Simulation summary

Within r²SCAN, W3C2 (No. 62) is found to have a magnetic moment of 0.00 μB/atom. Within HSE06, LiMnGaF6 (No. 150) is found to have a volume of 11.5 Å³/atom.